Relaxed structures from a DFT study of N on O's site near the interface of SiO2 on the polar faces of Al0.25Ga0.75N

They can include metastable forms and reference structures, such as a clean host or a free molecule. Learned potentials proposed many of the starting structures, and made any amorphous part.

A periodic cell (Al20Ga59H6N76O72Si33, charge -1), relaxed in r2SCAN:
266
Lattice="11.4786 0 0 -0.4415 11.4701 0 0.8757 -0.6175 24.9292" pbc="T T T"
N 8.427 7.081 0.519
N 4.434 10.877 0.614
N 1.757 0.221 0.736
N 9.318 4.055 0.681
N 0.089 6.358 0.7
N 5.348 7.799 0.733
N 7.116 1.791 0.842
N 0.951 3.277 0.842
N 6.158 4.775 0.775
N 3.213 5.596 0.766
N 10.657 9.47 0.822
N 7.638 10.226 0.817
N 10.267 1.025 0.902
N 4.02 2.535 0.946
N 2.232 8.688 0.921
Ga 10.226 7.619 1.237
Ga 3.589 0.678 1.295
Ga 11.079 4.606 1.313
Ga 7.951 5.307 1.262
Ga 1.84 6.93 1.346
Ga 7.125 8.414 1.321
Ga 3.975 9.129 1.344
Al 0.974 9.898 1.342
Ga 6.183 11.436 1.266
Al 0.51 1.514 1.388
Ga 8.909 2.285 1.38
Ga 2.7 3.854 1.433
Al 4.932 6.058 1.415
Al 9.358 10.743 1.379
Ga 5.801 3.042 1.495
N 10.202 7.626 3.226
N 6.667 -0.002 3.268
N 3.617 0.742 3.282
N 0.546 1.541 3.276
N 8.885 2.308 3.331
N 11.087 4.592 3.275
N 7.955 5.352 3.254
N 4.929 6.112 3.317
N 7.084 8.385 3.275
N 4.067 9.123 3.348
N 0.973 9.921 3.279
N 9.338 10.697 3.274
N 5.818 3.101 3.412
N 2.732 3.884 3.372
N 1.882 6.864 3.36
Al 2.291 8.658 3.848
Ga 1.847 0.236 3.901
Ga 10.24 1.023 3.886
Ga 7.123 1.766 3.944
Ga 4.033 2.537 3.94
Ga 0.945 3.332 3.922
Ga 9.315 4.109 3.909
Al 6.242 4.87 3.926
Al 3.183 5.633 3.942
Ga 0.081 6.376 3.897
Ga 8.442 7.129 3.891
Al 5.36 7.882 3.911
Ga 10.674 9.419 3.871
Ga 7.559 10.192 3.888
Ga 4.489 10.926 3.93
N 10.243 1.03 5.838
N 6.261 4.879 5.829
N 3.174 5.655 5.848
N 5.354 7.927 5.822
N 2.327 8.651 5.82
N 10.683 9.431 5.825
N 1.862 0.265 5.853
N 7.122 1.753 5.895
N 4.045 2.556 5.892
N 0.923 3.359 5.869
N 9.374 4.127 5.866
N 0.105 6.363 5.88
N 8.451 7.16 5.853
N 7.544 10.231 5.866
N 4.526 10.932 5.912
Ga 8.91 2.316 6.441
Al 1.861 6.898 6.414
Al 4.065 9.166 6.44
Ga 0.981 9.934 6.433
Ga 9.35 10.706 6.436
Al 6.696 0.009 6.481
Ga 3.629 0.758 6.488
Ga 0.532 1.546 6.459
Ga 5.83 3.096 6.485
Ga 2.712 3.864 6.459
Al 11.112 4.609 6.452
Ga 8.018 5.378 6.511
Ga 4.949 6.152 6.522
Ga 10.227 7.66 6.458
Ga 7.112 8.428 6.498
N 11.126 4.591 8.342
N 1.878 6.883 8.332
N 6.707 0.043 8.384
N 0.576 1.513 8.407
N 8.916 2.323 8.371
N 5.807 3.157 8.449
N 2.758 3.839 8.406
N 10.212 7.702 8.409
N 4.115 9.153 8.373
N 1.002 10.004 8.411
N 9.375 10.708 8.382
N 3.611 0.812 8.463
N 7.988 5.377 8.471
N 5.008 6.171 8.524
N 7.078 8.418 8.47
Ga 0.061 6.395 8.923
Ga 2.319 8.681 8.923
Al 1.869 0.283 8.993
Ga 10.241 1.041 8.969
Ga 7.153 1.848 9.031
Al 4.068 2.61 8.958
Ga 0.979 3.323 9.033
Ga 9.362 4.1 9.027
Ga 3.219 5.608 9.042
Ga 7.602 10.218 9.002
Ga 4.517 10.956 9.006
Al 6.281 4.881 9.136
Ga 8.455 7.177 9.105
Ga 10.711 9.468 9.055
Al 5.371 7.942 9.153
N 4.053 2.644 10.817
N 11.577 6.438 10.841
N 1.891 0.302 10.933
N 10.251 1.074 10.881
N 2.309 8.615 10.883
N 7.644 10.252 10.922
N 7.217 1.875 10.979
N 0.961 3.255 10.981
N 9.396 4.057 10.951
N 3.165 5.649 11.047
N 8.484 7.209 11.049
N 4.492 10.955 11.021
N 6.306 4.883 11.084
N 10.765 9.526 11.061
Al 1.821 6.873 11.202
N 5.305 8.037 11.151
Ga 3.679 0.879 11.312
Ga 6.75 0.08 11.52
Al 0.506 1.495 11.529
Ga 11.17 4.626 11.516
Ga 9.39 10.79 11.524
Al 8.981 2.323 11.576
Ga 5.798 3.058 11.625
Ga 1.11 9.979 11.552
Ga 2.712 3.817 11.702
Ga 8.143 5.377 11.688
Ga 10.282 7.688 11.725
Ga 7.18 8.51 11.705
Al 3.893 9.271 11.683
Ga 4.965 6.162 11.768
O 2.659 9.778 13.12
O 11.75 0.958 13.168
O 5.176 2.296 13.194
H 2.739 3.682 13.223
O 11.505 5.177 13.222
H 10.539 7.839 13.228
O 7 -0.016 13.288
O 9.344 2.149 13.267
O 8.826 5.402 13.372
O 7.549 8.952 13.46
O 5.132 5.964 13.581
O 9.144 11.065 13.771
Si 10.356 1.12 13.977
Si 7.56 10.453 14.038
Si 10.217 5.329 14.174
O 3.708 7.899 14.447
Si 3.173 9.401 14.668
Si 5.374 2.585 14.763
O 4.412 10.408 14.825
O 6.604 3.664 14.85
Si 4.339 6.464 14.886
O 10.271 4.061 15.169
O 3.058 5.491 15.176
O 10.325 6.616 15.196
O 10.77 1.558 15.486
O 3.979 3.072 15.459
O 5.834 1.28 15.593
O 7.001 10.578 15.561
O 1.319 3.369 15.653
Si 5.927 -0.31 15.776
Si 2.774 4.062 15.906
Si 11.229 3.065 15.973
O 7.995 5.745 15.96
O 2.197 9.409 15.957
Si 7.342 4.246 16.157
O 5.254 6.678 16.24
Si 9.203 6.814 16.329
O 8.939 8.429 16.514
O 11.282 9.678 16.733
O 8.329 3.147 16.812
O 6.138 4.439 17.241
Si 1.302 9.417 17.327
O 5.005 10.799 17.264
Si 9.799 9.514 17.382
O 10.839 3.259 17.545
O 2.772 4.404 17.476
Si 5.783 5.969 17.63
O 9.003 10.92 17.589
O 9.684 6.372 17.812
Si 9.308 3.156 18.113
O 1.387 8.061 18.253
O 1.779 10.655 18.274
O 7.109 6.513 18.42
O 4.58 5.969 18.687
Si 5.689 -0.179 18.767
Si 8.838 0.211 18.914
O 9.23 1.769 18.916
Si 3.319 4.973 18.872
Si 8.575 5.976 18.937
O 10.141 9.042 18.897
O 7.246 0.132 18.968
O 4.839 1.175 19.085
O 8.779 4.361 19.081
O 2.233 5.905 19.605
Si 2.026 -0.143 19.747
O 2.291 1.467 19.672
O 3.767 3.658 19.684
Si 1.408 7.291 19.722
O 4.819 10.007 19.675
Si 3.791 2.077 19.966
O 9.012 10.963 20.239
O 8.844 6.716 20.336
O 11.453 6.749 20.268
Si 10.269 9.945 20.251
O 11.605 10.872 20.29
O 1.971 8.342 20.824
O 2.721 10.922 20.821
Si 10.172 7.182 21.14
Si 4.133 10.173 21.134
O 10.25 8.791 21.372
O 4.321 2.011 21.493
O 5.675 -0.224 21.869
N 3.952 9.099 22.386
Si 2.346 8.513 22.458
Si 5.156 1.181 22.574
O 10.068 6.41 22.585
O 1.63 7.233 23.113
O 6.345 8.408 23.142
O 6.395 1.83 23.35
O 10.15 1.883 23.323
O 5.258 4.033 23.314
O 11.419 4.26 23.318
O 1.659 9.803 23.286
O 8.715 4.009 23.367
O 2.69 4.589 23.372
O 1.447 0.842 23.504
O 7.386 6.097 23.473
O 4.653 6.478 23.548
Ga 5.504 9.948 23.528
O 9.974 10.427 23.515
O 4.033 0.479 23.596
O 8.779 8.252 23.555
O 7.297 10.697 23.624
Ga 1.175 5.556 23.668
Si 8.918 6.672 23.711
Si 10.156 3.409 23.788
Ga 6.963 3.65 23.754
Si 2.571 -0.229 23.89
Ga 11.171 0.532 23.857
Si 4.129 4.98 23.897
Si 6.112 7.064 23.883
Si 8.57 9.794 23.953
H 7.925 1.155 24.745
H 1.87 2.671 24.746
H 11.566 8.91 24.725
H 4.989 1.988 24.865

A periodic cell (Al20Ga59H6N76O72Si33, charge +2, net moment 1 μB), relaxed in HSE06:
266
Lattice="11.4786 0 0 -0.4415 11.4701 0 0.8757 -0.6175 24.9292" pbc="T T T"
N 8.396 7.194 0.47
N 5.256 7.87 0.489
N 9.289 4.103 0.634
N 4.49 10.96 0.56
N 6.131 4.906 0.705
N 3.126 5.707 0.749
N 0.023 6.371 0.731
N 1.788 0.255 0.802
N 7.112 1.861 0.814
N 0.939 3.311 0.801
N 2.09 8.747 0.815
N 7.643 10.279 0.827
N 10.301 1.071 0.877
N 10.659 9.522 0.866
N 4.035 2.645 0.975
Ga 7.948 5.382 1.232
Ga 6.662 0.048 1.338
Ga 3.631 0.785 1.326
Ga 11.035 4.608 1.337
Ga 10.184 7.675 1.277
Ga 7.076 8.469 1.271
Ga 3.974 9.221 1.28
Al 0.521 1.561 1.418
Ga 8.922 2.33 1.358
Ga 2.672 3.903 1.439
Al 4.89 6.149 1.368
Al 9.365 10.807 1.408
Ga 5.821 3.151 1.463
Ga 1.716 6.928 1.477
Al 0.894 10.022 1.491
N 7.937 5.413 3.199
N 4.896 6.189 3.249
N 10.17 7.682 3.229
N 7.029 8.439 3.207
N 4.009 9.172 3.236
N 6.655 0.057 3.269
N 3.622 0.806 3.276
N 0.546 1.595 3.278
N 8.878 2.359 3.293
N 11.069 4.637 3.268
N 0.977 9.96 3.328
N 9.329 10.753 3.277
N 5.82 3.181 3.368
N 2.709 3.96 3.35
N 1.847 6.948 3.371
Ga 1.854 0.311 3.933
Ga 10.228 1.084 3.899
Ga 7.116 1.843 3.945
Ga 4.039 2.618 3.936
Ga 0.931 3.389 3.944
Ga 9.288 4.159 3.906
Al 6.225 4.943 3.908
Ga 0.027 6.418 3.936
Ga 8.396 7.185 3.883
Al 5.322 7.943 3.891
Al 2.279 8.716 3.941
Ga 10.642 9.466 3.911
Ga 7.543 10.24 3.89
Ga 4.475 10.982 3.932
Al 3.168 5.694 3.951
N 1.852 0.317 5.85
N 10.228 1.086 5.822
N 9.351 4.183 5.839
N 6.236 4.943 5.792
N 3.155 5.714 5.827
N 8.42 7.214 5.817
N 5.323 7.987 5.778
N 2.318 8.703 5.834
N 10.667 9.48 5.827
N 7.523 10.275 5.832
N 7.103 1.81 5.869
N 4.032 2.617 5.864
N 0.911 3.415 5.861
N 0.086 6.414 5.871
N 4.505 10.973 5.876
Ga 8.892 2.37 6.439
Al 1.845 6.941 6.438
Ga 9.324 10.763 6.43
Al 6.679 0.06 6.466
Ga 3.623 0.818 6.487
Ga 0.515 1.602 6.465
Ga 5.814 3.159 6.484
Ga 2.7 3.92 6.468
Al 11.09 4.656 6.459
Ga 7.991 5.43 6.506
Ga 4.93 6.209 6.524
Ga 10.195 7.705 6.461
Ga 7.085 8.478 6.492
Al 4.057 9.218 6.465
Ga 0.961 9.993 6.458
N 6.683 0.086 8.348
N 8.902 2.37 8.347
N 11.107 4.639 8.328
N 1.863 6.93 8.325
N 9.343 10.759 8.347
N 3.602 0.863 8.432
N 0.559 1.566 8.387
N 5.794 3.206 8.429
N 2.746 3.893 8.395
N 7.965 5.416 8.444
N 10.186 7.734 8.382
N 7.059 8.459 8.438
N 4.1 9.2 8.363
N 0.979 10.052 8.41
N 4.989 6.217 8.499
Ga 11.523 6.442 8.926
Ga 2.308 8.722 8.925
Al 1.86 0.345 8.97
Ga 10.222 1.085 8.954
Ga 7.141 1.885 9.01
Al 4.055 2.66 8.954
Ga 0.963 3.375 9.027
Ga 9.342 4.144 9.02
Ga 10.657 9.507 9.021
Ga 7.574 10.263 8.988
Ga 4.503 11.003 9.009
Al 6.263 4.93 9.139
Ga 3.205 5.661 9.06
Ga 8.432 7.21 9.095
Al 5.357 7.983 9.152
N 10.239 1.107 10.846
N 4.041 2.682 10.803
N 11.564 6.485 10.826
N 1.884 0.351 10.9
N 7.216 1.897 10.938
N 9.384 4.094 10.931
N 2.28 8.676 10.877
N 7.618 10.286 10.889
N 0.95 3.303 10.959
N 3.148 5.708 11.048
N 8.467 7.226 11.021
N 10.695 9.555 10.994
N 4.473 10.992 10.992
N 6.287 4.924 11.083
N 5.298 8.063 11.113
Al 1.797 6.927 11.231
Ga 3.678 0.918 11.311
Ga 1.016 10.022 11.354
Ga 6.728 0.113 11.512
Al 0.488 1.542 11.493
Al 8.974 2.354 11.542
Ga 11.155 4.669 11.504
Ga 9.352 10.833 11.522
Ga 5.805 3.087 11.582
Ga 2.699 3.862 11.681
Ga 8.133 5.406 11.693
Ga 10.251 7.719 11.712
Ga 7.166 8.534 11.664
Al 3.906 9.295 11.692
Ga 4.953 6.213 11.793
O 11.742 0.977 13.112
O 5.292 2.215 13.117
O 9.322 2.149 13.227
H 2.762 3.701 13.199
O 11.508 5.231 13.194
H 10.526 7.886 13.214
O 2.954 9.552 13.196
O 6.955 -0.107 13.265
O 8.836 5.393 13.365
O 7.598 8.915 13.405
O 5.125 6.153 13.607
O 9.139 11.062 13.63
Si 10.345 1.118 13.909
Si 7.578 10.409 13.978
Si 10.23 5.323 14.165
Si 5.446 2.479 14.694
Si 3.266 9.339 14.792
O 6.573 3.654 14.868
Si 4.396 6.387 15.024
O 3.683 7.821 14.997
O 4.481 10.349 15.025
O 10.332 4.034 15.127
O 3.177 5.311 15.167
O 10.304 6.593 15.203
O 3.973 2.821 15.274
O 10.75 1.504 15.426
O 7.119 10.537 15.522
O 5.986 1.237 15.556
O 1.349 3.261 15.553
Si 6.069 -0.336 15.821
Si 2.845 3.851 15.779
Si 11.265 2.994 15.902
O 2.062 9.568 15.865
O 8.013 5.637 16.03
Si 7.377 4.127 16.181
O 5.351 6.431 16.369
Si 9.196 6.733 16.352
O 8.877 8.329 16.565
O 8.416 3.027 16.745
O 11.152 9.723 16.78
Si 1.206 9.411 17.225
O 2.987 4.019 17.361
O 6.258 4.227 17.363
Si 9.686 9.443 17.425
O 5.279 10.864 17.357
O 10.915 3.153 17.487
O 8.811 10.784 17.698
Si 5.85 5.736 17.762
O 9.726 6.298 17.824
Si 9.39 3.033 18.046
O 1.29 7.968 18.025
O 1.764 10.484 18.33
O 7.153 6.305 18.613
Si 3.284 4.717 18.748
O 4.59 5.681 18.773
Si 5.744 -0.228 18.891
O 9.291 1.673 18.883
O 10.058 8.95 18.934
Si 8.801 0.164 19.016
Si 8.686 5.813 18.964
O 8.885 4.21 19.052
O 4.756 1.013 19.214
O 2.033 5.641 19.179
O 7.23 0.16 19.321
Si 1.608 7.168 19.405
O 4.891 9.822 19.607
O 3.526 3.471 19.726
Si 2.028 -0.443 19.845
O 2.26 1.148 19.913
Si 3.685 1.916 20.031
O 2.897 7.918 20.104
Si 10.208 9.86 20.264
O 9.05 10.961 20.325
O 9.167 6.455 20.372
O 11.618 10.62 20.387
O 11.834 7.058 20.466
Si 3.772 9.187 20.53
O 2.705 10.352 20.86
Si 10.37 7.192 21.139
O 10.081 8.75 21.415
O 4.187 2.008 21.555
O 4.762 8.309 21.724
O 5.752 -0.074 22.178
Si 5.087 1.306 22.638
O 10.223 6.59 22.703
N 5.624 8.463 22.704
O 11.398 4.227 23.241
O 1.515 0.225 23.286
O 10.277 1.826 23.347
O 8.726 3.948 23.279
O 2.615 4.7 23.309
O 7.484 6.193 23.275
O 6.044 2.404 23.359
O 5.415 5.265 23.357
O 1.418 7.376 23.435
O 8.396 8.335 23.501
O 2.887 9.618 23.536
Ga 5.806 10.31 23.521
O 7.543 10.823 23.553
Si 10.152 3.367 23.746
Ga 6.976 3.958 23.705
Ga 0.992 5.577 23.695
Si 8.953 6.828 23.67
Si 6.015 6.893 23.664
O 3.963 6.998 23.705
O 10.167 10.251 23.655
Ga 11.287 0.445 23.831
O 4.027 0.73 23.783
Si 2.82 -0.326 23.974
Si 3.877 5.337 23.962
Si 2.714 8.076 24.02
Si 8.687 9.831 24.003
H 7.972 1.22 24.722
H 1.863 2.736 24.709
H 11.516 8.973 24.773
H 4.988 2.091 24.895

A periodic cell (Al20Ga59H6N76O72Si33, charge +2, net moment 1 μB), relaxed in HSE06:
266
Lattice="11.4786 0 0 -0.4415 11.4701 0 0.8757 -0.6175 24.9292" pbc="T T T"
N 5.221 7.891 0.431
N 8.365 7.187 0.497
N 4.404 10.999 0.516
N 9.238 4.102 0.641
N 6.091 4.924 0.71
N 3.076 5.75 0.724
N -0.028 6.38 0.732
N 1.727 0.293 0.78
N 7.052 1.866 0.784
N 0.884 3.33 0.791
N 2.034 8.776 0.801
N 7.569 10.278 0.798
N 10.242 1.075 0.874
N 10.602 9.535 0.856
N 3.975 2.662 0.959
Ga 3.919 9.242 1.233
Ga 6.59 0.052 1.3
Ga 3.561 0.811 1.324
Ga 10.983 4.62 1.335
Ga 7.906 5.381 1.251
Al 4.84 6.168 1.347
Ga 10.146 7.685 1.285
Ga 7.027 8.47 1.259
Al 0.459 1.583 1.41
Ga 8.862 2.331 1.353
Ga 5.763 3.162 1.447
Ga 2.619 3.935 1.413
Al 9.296 10.811 1.385
Ga 1.665 6.952 1.463
Al 0.838 10.052 1.472
N 6.598 0.066 3.237
N 7.891 5.418 3.207
N 4.846 6.202 3.23
N 10.123 7.692 3.231
N 6.979 8.444 3.193
N 3.963 9.184 3.201
N 3.567 0.82 3.268
N 0.491 1.608 3.271
N 8.822 2.365 3.287
N 2.659 3.976 3.329
N 11.018 4.646 3.266
N 0.924 9.977 3.312
N 9.271 10.759 3.258
N 5.768 3.189 3.353
N 1.798 6.962 3.358
Ga 1.799 0.324 3.926
Ga 10.172 1.09 3.886
Ga 7.059 1.848 3.932
Ga 3.986 2.634 3.923
Ga 0.885 3.402 3.935
Ga 9.24 4.162 3.906
Al 6.174 4.951 3.899
Al 3.119 5.707 3.937
Ga -0.019 6.427 3.93
Ga 8.348 7.193 3.877
Al 5.27 7.954 3.874
Al 2.231 8.731 3.919
Ga 10.59 9.479 3.899
Ga 7.486 10.249 3.872
Ga 4.422 10.991 3.914
N 1.804 0.324 5.844
N 10.178 1.093 5.809
N 9.306 4.186 5.836
N 6.188 4.947 5.784
N 3.11 5.719 5.814
N 8.372 7.22 5.809
N 5.274 7.993 5.764
N 2.272 8.711 5.815
N 10.618 9.488 5.816
N 7.47 10.283 5.815
N 7.051 1.814 5.857
N 3.985 2.625 5.853
N 0.868 3.423 5.854
N 0.042 6.42 5.865
N 4.457 10.979 5.861
Ga 8.841 2.374 6.433
Al 1.802 6.947 6.426
Ga 10.147 7.71 6.448
Ga 0.914 9.996 6.444
Ga 9.272 10.77 6.414
Al 6.629 0.065 6.46
Ga 3.579 0.826 6.476
Ga 0.464 1.61 6.45
Ga 5.766 3.163 6.479
Ga 2.657 3.927 6.467
Al 11.046 4.662 6.453
Ga 7.945 5.435 6.498
Ga 4.883 6.213 6.516
Ga 7.037 8.485 6.479
Al 4.009 9.223 6.454
N 6.636 0.09 8.345
N 8.852 2.373 8.341
N 11.067 4.642 8.323
N 1.826 6.93 8.315
N 9.29 10.764 8.33
N 3.562 0.865 8.427
N 0.511 1.57 8.372
N 5.752 3.206 8.424
N 2.711 3.895 8.396
N 7.925 5.419 8.436
N 10.14 7.733 8.368
N 7.019 8.463 8.425
N 4.055 9.198 8.354
N 0.932 10.047 8.398
N 4.948 6.214 8.492
Al 1.813 0.346 8.937
Ga 10.173 1.087 8.941
Ga 11.487 6.448 8.915
Ga 2.265 8.717 8.924
Ga 7.095 1.889 9.02
Al 4.02 2.662 8.962
Ga 0.925 3.377 9.017
Ga 9.301 4.146 9.016
Ga 10.598 9.507 8.995
Ga 7.527 10.266 8.982
Ga 4.46 10.996 9.007
Al 6.227 4.926 9.134
Ga 3.164 5.666 9.069
Ga 8.387 7.211 9.091
Al 5.321 7.98 9.137
N 10.194 1.107 10.832
N 4.016 2.666 10.819
N 11.527 6.49 10.811
N 1.836 0.344 10.859
N 0.92 3.297 10.948
N 9.353 4.093 10.928
N 2.231 8.678 10.883
N 7.571 10.289 10.885
N 7.176 1.897 10.952
N 8.425 7.229 11.02
N 10.628 9.553 10.965
N 4.428 10.974 11.002
N 6.27 4.912 11.07
N 3.117 5.709 11.067
N 5.274 8.052 11.084
Ga 3.622 0.896 11.269
Al 1.752 6.923 11.274
Ga 0.943 10.02 11.282
Ga 6.685 0.11 11.515
Al 0.449 1.536 11.463
Al 8.944 2.354 11.549
Ga 11.127 4.671 11.486
Ga 9.304 10.839 11.518
Ga 5.774 3.088 11.62
Ga 2.665 3.853 11.693
Ga 8.113 5.409 11.704
Ga 10.209 7.719 11.7
Ga 7.128 8.538 11.668
Al 3.885 9.25 11.693
Ga 4.95 6.206 11.776
O 11.734 0.92 13.065
O 9.354 2.165 13.225
O 5.272 2.341 13.214
H 2.732 3.651 13.207
O 11.579 5.249 13.157
H 10.513 7.906 13.196
O 6.94 -0.042 13.272
O 8.916 5.434 13.341
O 3.059 9.316 13.255
O 7.546 8.96 13.404
O 5.304 6.165 13.564
O 9.113 11.081 13.651
Si 10.366 1.117 13.901
Si 7.538 10.45 13.991
Si 10.308 5.34 14.143
Si 5.495 2.58 14.784
Si 3.422 9.286 14.843
O 6.708 3.67 14.913
O 3.268 5.475 15.004
Si 4.622 6.408 15.004
O 4.359 10.575 15.02
O 10.412 4.039 15.091
O 4.225 7.951 15.138
O 10.418 6.592 15.196
O 10.863 1.527 15.385
O 4.094 3.045 15.464
O 1.452 3.351 15.49
O 7.058 10.567 15.531
O 5.992 1.315 15.652
Si 2.887 4.077 15.749
Si 6.023 -0.271 15.854
Si 11.379 3.02 15.855
O 2.204 9.283 15.927
O 8.177 5.578 16.075
Si 7.535 4.072 16.228
O 5.54 6.238 16.356
Si 9.338 6.694 16.376
O 8.982 8.281 16.589
O 8.58 2.956 16.741
O 11.338 9.511 16.868
O 2.826 4.533 17.284
Si 1.396 9.237 17.317
O 5.251 10.809 17.376
O 11.07 3.142 17.453
O 6.465 4.139 17.461
Si 9.837 9.347 17.461
O 9.034 10.741 17.671
Si 6.034 5.657 17.797
O 9.903 6.272 17.84
Si 9.558 2.986 18.037
O 1.544 7.878 18.254
O 1.944 10.405 18.322
O 7.331 6.261 18.633
Si 3.409 4.776 18.732
O 4.762 5.672 18.792
Si 5.869 -0.318 18.912
O 9.461 1.623 18.87
Si 8.968 0.112 18.977
O 9.067 4.166 19.045
Si 8.865 5.769 18.978
O 10.124 8.856 18.987
O 7.387 0.066 19.211
O 4.91 0.912 19.324
O 3.716 3.326 19.318
O 2.292 5.603 19.552
Si 1.83 7.13 19.672
O 5.05 9.745 19.684
Si 2.153 -0.483 19.811
O 2.342 1.113 19.804
Si 3.77 1.874 19.934
Si 10.321 9.802 20.285
O 11.754 10.528 20.349
O 9.185 10.928 20.315
O 9.338 6.392 20.398
O 3.094 7.897 20.435
O 0.509 7.026 20.64
Si 3.935 9.239 20.702
O 2.838 10.41 20.872
Si 10.484 7.16 21.212
O 4.095 2.171 21.49
O 10.189 8.72 21.465
O 5.787 0.181 22.124
O 5.803 7.854 22.282
N 5.034 8.948 22.252
Si 4.986 1.47 22.592
O 10.269 6.549 22.77
O 1.429 0.271 23.268
O 8.703 3.923 23.263
O 11.395 4.17 23.271
O 2.57 4.754 23.288
O 7.513 6.103 23.302
O 10.185 1.805 23.357
O 5.892 2.557 23.377
O 5.368 5.297 23.355
O 1.327 7.4 23.466
O 8.395 8.271 23.482
O 2.756 9.656 23.526
Ga 5.623 10.466 23.458
O 7.412 10.697 23.477
Si 6.059 6.84 23.617
O 10.066 10.261 23.643
O 3.947 0.77 23.702
Ga 6.962 4.005 23.709
Ga 0.929 5.587 23.691
Si 8.968 6.782 23.698
O 3.892 7.069 23.653
Ga 11.207 0.438 23.831
Si 10.116 3.348 23.754
Si 2.737 -0.276 23.949
Si 3.824 5.413 23.934
Si 2.637 8.107 24.006
Si 8.597 9.786 23.969
H 7.932 1.248 24.692
H 1.791 2.756 24.699
H 11.466 8.963 24.762
H 4.938 2.121 24.879
